Calculated properties

r²SCAN+rVV10 predicts that a surface Cu atom (bonded to 9 Cu, and to O of the adsorbate; level with the adsorbate-free surface's top heavy atom; one of 5 alike) beside reacted H2O2 (split into 2 × OH (on Cu)) on clean Cu(111) (adsorption density 1.14 nm⁻²) (remark: other products may be lower) has a shortest bond length Cu-Cu of 2.45 Å, a longest bond length Cu-Cu of 2.70 Å and a bond length Cu-O (to the adsorbate) of 1.98 Å.